Simulation summary

* reaction IF<sub>3</sub>(g) + e⁻ → IF<sub>2</sub>(g) + F⁻(g): B2GP-PLYP-D3(BJ)//ωB97X-D3(BJ) (remark: not checked against measurements) thermodynamic threshold (T = 0 K) -0.46 eV
* the gas-phase reaction SiCl3(OSiH3) → SiCl2(OSiH3) + Cl: PBE0-D3(BJ) Si-L bond length in the reactant (L = leaving ligand, bound through Cl) 2.029 Å, sum of Wiberg-Mayer bond orders to the leaving ligand 0.89, relaxed force constant of the breaking bond 296 N/m, net Bader charge on the leaving group in the reactant -0.75 e, ΔE<sub>elec</sub> for dissociation into unrelaxed fragments 466 kJ mol⁻¹
* SiClF(ads) → SiCl(ads) + F(ads) on TiSi<sub>2</sub>(111) (C54 phase, Si termination, Si precoverage 17.6 nm⁻²), 1.36 nm² cell: rev-vdW-DF2 (remark: not checked against measurements; the surface itself rearranges; the layer rearranges into a lower form than its reference; an adsorbed state may be short-lived; the layer has a lower arrangement that the search missed; the search may have missed a lower arrangement of the layer) reaction energy with each species adsorbed separately 0.21 eV
* polar Pca2_1 ZrO<sub>2</sub>(001) slab between the (110) faces of two niobium electrodes shorted together, 8 cation planes thick, bcc Nb strained to fit the film, abrupt single-domain model, polarization counted from cubic fluorite: r2SCAN+rVV10 (remark: the same calculation in HSE06 missed its lab check) n-type Schottky barrier with polarisation pointing away from the interface 0.98 eV, electron injection barrier at the electrode to which the polarization points 0.67 eV, φ<sub>Bp</sub> at the interface where P points from the electrode into the film 3.45 eV, hole SBH at the interface on the head side of the polarization vector 3.76 eV
* beta-Si<sub>3</sub>N<sub>4</sub>, carbon-carbon pair (CN–CSi), charge +2, spin 1/2, on the N site with 3 Si at a mean 1.73 Å, about Cs symmetry, nucleus: Si with 4 N at 1.71 to 1.74 Å, 2.78 Å from the atom with the most spin, mean of 2 alike: HSE (remark: the isotropic part lacks core polarization) ²⁹Si Fermi contact term -69.3 MHz, silicon-29 dipolar hyperfine coupling constant (A∥ − A<sub>iso</sub>)/2 -5.01 MHz
* monoclinic HfO2(001) between TaN(001) electrodes, Hf atom (bonded to 5 O at 2.02 to 2.25 Å and 1 N at 2.20 Å; 2.4 Å into the monoclinic HfO2(001) from the electrode's outer plane) in a stack: LAK ΔSCF on r2SCAN geometries (remark: atoms' shifts narrowly missed their lab check; one small model of the interface; the stack has a lower, rebuilt form; a final state screened by an electron from the metal, up to 1 eV under the poorly screened one; the oxide's binding energies are probably too high) Fermi-referenced Hf 4f binding energy of the solid minus the vacuum-referenced value for HfF<sub>4</sub> gas -8.30 eV
* e + IrI<sub>2</sub> → I + IrI+ + 2e (dissociative ionization, gas phase): PBE0-D3(BJ)//ωB97X-D3(BJ) (remark: not checked against measurements; includes a large, rough spin-orbit shift) thermodynamic threshold (T = 0 K) 11.40 eV
* amorphous 1:3:6 indium-gallium-zinc oxide, Zn atom (neighbours O at 1.94, 1.94, 2.02 and 2.27 Å; nearest metal Ga at 3.01 Å; 4.87 Å from the defect) at an O vacancy (charge +1; the missing O was bonded to 1 Ga and 2 Zn; nearest metals Zn at 1.6 Å, Ga at 1.8 Å, Zn at 2.4 Å, Zn at 2.6 Å and Ga at 2.8 Å): r²SCAN (remark: not checked against measurements; a learned potential made the glass; the isotropic part lacks core polarization; this form is never the stable one in HSE06) isotropic part of the ⁶⁷Zn hyperfine interaction 7.9 MHz, smallest-magnitude ⁶⁷Zn A-tensor principal component 6.6 MHz, intermediate-magnitude principal value of the ⁶⁷Zn hyperfine tensor 7.8 MHz, principal value of A(⁶⁷Zn) with the largest magnitude 9.2 MHz